First-principles data

LDA gives a V$_{\mathrm{Ge}}^{0}$ center in A15 Mo$_3$Ge (supercell of 32 atoms) a near-Fermi-level density of states (DOS, window half-width ≈ 0.4 eV) of 0.490 states/eV per atom.
r2SCAN+SOC predicts that VSn in P6/mmm (remark: doubtful: it includes the strain energy of another functional's geometry) has an enthalpy of formation of -0.07 eV atom⁻¹.
PBEsol predicts that a film with its surfaces parallel to the (100) planes of SrAg$_5$In (~7 Å thick, outermost Ag replaced by Au) has a ⟨d$_{NN}$⟩ of 2.787 Å, a vertical distance between the top and bottom atoms of 5.896 Å and a shortest interatomic distance between a substituted site and the remainder of the film of 2.746 Å.
PBEsol gives a Bi$_{\mathrm{Sn}}$ center in Au$_4$In$_2$SnSb in I4/mmm (1 out of 4) (remark: doubtful) an energy of substitution of 0.35 eV.
PBEsol gives the CeRuSn (001) surface in C2/m (slab thickness = 9.6 Å) (remark: doubtful: the average over energy may be far from the value at the Fermi level itself, and can even change the other way) a near-Fermi-level density of states (DOS, window half-width ≈ 0.2 eV) of 1.067 states/eV per atom.
HSEsol gives the BaScSi (100) surface in P4/nmm (slab thickness = 4.8 Å) an electron work function of 2.64 eV.
r2SCAN predicts that Hf4TiMoSi4 in P4/m has a volume of 16.8 Å3/atom.
HSE06 gives Mn substituting for Rh in InRhF6 in R-3 (1 in 4) (remark: doubtful: it includes the strain energy of another functional's geometry) an energy of substitution of -3.32 eV.
PET-MAD-S 1.6 (machine-learned potential) gives a Br$_{\mathrm{S}}$ center in HfZrCS in P$\bar{3}$m1 (1 out of 8) an energy of substitution of 2.13 eV.
LDA predicts that Y$_3$NiAl$_3$ in P$\bar{1}$ has a near-Fermi-level density of states (DOS, window half-width ≈ 0.4 eV) of 0.861 states/eV per atom.
vdW-DF-C09 predicts that the MnAu$_4$Ag (101) surface in P4/mmm (slab thickness = 6.3 Å) (remark: not the ground state) has an electron work function of 4.69 eV.
HSE06 predicts that the Pb$_2$CdSSe$_2$ (100) surface in I4mm (slab thickness = 8.4 Å) has a ⟨d$_{NN}$⟩ of 2.718 Å, a film thickness measured between the outermost atomic centers of 7.238 Å and a smallest interatomic separation of 2.511 Å.
HSE06 gives ScAl$_2$ in P6$_3$/mmc a near-Fermi-level density of states (DOS, window half-width ≈ 0.4 eV) of 0.460 states/eV per atom.
HSE06 predicts that the Pt$_5$Ni$_7$ (001) surface in C2/m (slab thickness = 16.4 Å) (remark: doubtful: the cells may be in different spin or electronic states, so their differences needn't come from the stated change) has a magnetic moment per atom of 0.75 μB per atom.
HSE06 gives a neutral N vacancy (site 2 of 6) in YScAlN3 in P3m1 (48-atom cell) (remark: doubtful) a total magnetization of the cell of 0.500 Bohr magnetons and a largest single-site spin moment (m$_{max}$) of 0.020 Bohr magnetons.
PBEsol gives a Mn$_{\mathrm{Cu}}$ center in Mg$_4$AuCu in I422 (1 out of 4) an energy of substitution of 1.22 eV.
r2SCAN+D3(BJ) predicts that FeTaNbS$_6$ in P1 has an isotropic shear modulus μ (Hill approximation) of 29.30 GPa, a Young's modulus (Voigt–Reuss–Hill average) of 74.07 GPa, a mixing energy relative to FeTa$_2$S$_6$ and FeNb$_2$S$_6$ in the Cm structure of -0.304 meV atom⁻¹ and a Poisson's ratio (Hill) of 0.264.
MS1 predicts that a neutral Mo vacancy (6-fold site) in ZrMoCN in P3 (36-atom cell) has a near-Fermi-level density of states (DOS, window half-width ≈ 0.4 eV) of 0.353 states/eV per atom.
BEEF-vdW predicts that TiNi$_2$Si$_2$ in I4/mmm has a near-Fermi-level density of states (DOS, window half-width ≈ 0.4 eV) of 0.692 states/eV per atom.
PBEsol gives Cd$_2$Zn$_2$S$_3$Se in P3m1 a theoretical largest energy gap near the Fermi level of 1.126 eV and a theoretical energy gap between occupied and unoccupied states of 1.126 eV.
vdW-DF2 gives W substituting for Mo in Ti2MoPd in P4/mmm (1 in 8) (remark: doubtful: it includes the strain energy of another functional's geometry) an energy of substitution of 0.28 eV.
r2SCAN gives the Mn$_4$CoAl$_5$ (110) surface in P4/mmm (slab thickness = 7.8 Å) a magnetic moment per atom of 1.37 μB per atom.
BEEF-vdW predicts that W substituting for Ta in Ta3Sn in Pm-3n (1 in 24) (remark: doubtful: it includes the strain energy of another functional's geometry) has an energy of substitution of 0.29 eV.
MS-B86bl gives a P$_{\mathrm{S}}$ center in Cd$_4$HgSTe$_4$ in R3m (1 out of 4) (remark: doubtful: it includes the strain energy of another functional's geometry) an energy of substitution of 1.68 eV.
PBEsol predicts that the BaYCo$_4$P$_4$ (101) surface in P4/mmm (slab thickness = 7.0 Å) has a near-Fermi-level density of states (DOS, window half-width ≈ 0.2 eV) of 0.607 states/eV per atom.
PBEsol gives Co7Cu3 in P-6m2 an enthalpy of formation of 0.09 eV atom⁻¹.
MACE-MPA-0 (machine-learned potential) gives Fe5Ni in C2/m (remark: not the ground state) a volume of 11.6 Å3/atom.
PBEsol predicts that a Sb$_{\mathrm{Cd}}$ center (site 2 of 2) in Mg$_3$Cd$_3$Zn$_2$Se$_8$ in P$\bar{4}$ (1 out of 6) (remark: doubtful) has a total magnetization of the cell of 0.333 Bohr magnetons and a largest single-site spin moment (m$_{max}$) of 0.100 Bohr magnetons.
r2SCAN+rVV10 gives a Cr$_{\mathrm{Mn}}$ center in a sheet of VMn$_3$Te$_8$ (1 out of 9) (remark: doubtful) a total magnetization of the cell of 30.8 Bohr magnetons.
OFR2 predicts that a V$_{\mathrm{Ge}}^{0}$ center (site 3 of 3) in Si$_2$CGe in Pmm2 (supercell of 48 atoms) has a near-Fermi-level density of states (DOS, window half-width ≈ 0.4 eV) of 0.126 states/eV per atom.
r2SCAN gives Rb$_6$Te$_5$Se in P31m (remark: doubtful: the cell and its end members may not have kept one structure) a mixing energy relative to RbSe and RbTe in the P$\bar{6}$2m structure of 2.178 meV atom⁻¹.
PBEsol gives Ca$_3$AuIn$_3$SiGe in P$\bar{6}$ a near-Fermi-level density of states (DOS, window half-width ≈ 0.4 eV) of 0.236 states/eV per atom and a mixing energy relative to Ca$_3$AuIn$_3$Ge$_2$ and Ca$_3$AuIn$_3$Si$_2$ in the P$\bar{6}$2m structure of 0.212 meV atom⁻¹.